| Compound | Symmetry | System | Functional | Result | expt. |
|---|---|---|---|---|---|
| potassium aurate(III) | No. 63 | - | r²SCAN+rVV10 | crystallographic density D_x 6.15 g/cm^3; signed distance to the hull of all other phases (positive above) 30 meV atom⁻¹; E_coh per atom 3.52 eV/atom | KAuO2 (Pmmm): density 7.06 g/cm³ (X-ray powder diffraction) |
| CoLi2H7 | No. 44 | ISPIN = 1 | r2SCAN meta-GGA | crystallographic density D_x 1.90 g/cm^3; E_coh per atom 2.63 eV/atom | - |